- Ag2FeI4 (space group I-42m): r²SCAN+U+rVV10 ΔEf -0.31 eV atom⁻¹
- Na2TlBi (space group Fm-3m), temperature: 300, doping: 20: scattering in proportion to the density of states in r²SCAN with spin-orbit coupling thermoelectric power for 10²⁰ electrons/cm³ at room temperature assuming a relaxation time inversely proportional to the density of states -9 uV/K, Seebeck coefficient α at room temperature for 10²⁰ cm⁻³ hole doping with relaxation time τ ∝ 1/DOS -22 uV/K